Simulation summary

According to PET-OMat-S (machine-learned potential), HfTi2Cr2N5 (space group R3m, No. 160) (+1.6% biaxial strain parallel to (0001)) has an energy relative to the unstrained structure of 7.293 meV per atom and a half-trace of the in-plane stress tensor (compression negative) of 7.277 GPa. According to r2SCAN+D3(BJ), Ta3ReS8 (space group P-6m2, No. 187) has an electronic DOS in a window of about ±0.4 eV centered on the Fermi energy of 0.581 states/eV per atom. At the GGA-PBEsol level, FeMnSb2O8 (space group Cmmm, No. 65) shows a V/N of 11.0 Å³/atom. According to HSE, TiPdPb (space group F-43m) has a me* of 0.69 mₑ.